Calculations on Al(CH$_{3}$) on Al/Ni-terminated NiAl(110) with rev-vdW-DF2 (remark: this method missed its lab check) yield a formation energy referenced to solid Al and gas-phase CH$_{4}$ and H$_{2}$ of -0.31 eV.